Computed values

Task: estimate the LAK on r²SCAN geometries result for an O atom (bonded to 1 In, 1 Ga and 1 Zn; 3.52 Å from the defect) at an O vacancy (charge +2; the missing O was bonded to 2 In, 1 Ga and 1 Zn; nearest metals Ga at 2.2 Å, In at 2.3 Å, In at 2.6 Å, Zn at 3.7 Å and Zn at 3.7 Å) in a-InGaZnO$_{4}$ (low density, 5.53 g/cc) (remark: such values missed their lab check; a learned potential made the glass; includes a lasting rearrangement of the glass).
Answer: ¹⁷O quadrupolar coupling constant C_Q -4.78 MHz